LC-ωPBE predicts that Ba₂SSe (No. 160) (cell parameters taken from Sr₂SSe) has a calculated smallest direct gap of 7.808 eV.
PBEsol predicts that Y3PtNi2 (P4/mmm) has a density of states within about 0.2 eV of the Fermi level of 0.634 states/eV per atom.
PBEsol predicts that InGaS₂Se (No. 8) has a shear modulus (Hill average) of 15.07 GPa, a Young's modulus (Hill average) of 38.48 GPa, a Poisson's ratio (Hill average) of 0.276, a longitudinal speed of sound in a polycrystal of 3.300 km/s and a transverse speed of sound in a polycrystal of 1.835 km/s.
LDA gives Ga₂GeSe (No. 122) (pressure: 4 GPa) a volume of 21.7 Å³/atom.
PET-OMat-S (machine-learned potential) gives Sr₃Ag₂Zn₂P₄ (No. 164) a lowest optical phonon at the zone centre (negative if imaginary) of 47.71 cm⁻¹.
PBEsol predicts that Mg2AlGa3O8 (R-3m) (+4.5% shear strain between [11-20] and [1-100]) has a calculated band gap of 3.45 eV.
HSEsol gives Cu (Fm-3m) (+3.6% shear strain between [001] and [110]) a calculated band gap of 0.00 eV. In the lab, unstrained Cu (Fm-3m) shows a band gap of 0 eV (a metal, no gap).
r²SCANh gives ZnGeO3 (Amm2) (remark: doubtful: it includes the strain energy of another functional's geometry) an energy relative to the R-3 structure of 76.94 meV/atom.